{"formula": "SnPbCd2Br4I4", "sg": "P-1", "xc": "r²SCAN+rVV10", "directionally averaged hole effective mass (harmonic mean) [m_0]": 1.118, "mixing enthalpy with respect to C2/m PbCdBr2I2 and C2/m SnCdBr2I2 [meV per atom]": 0.148}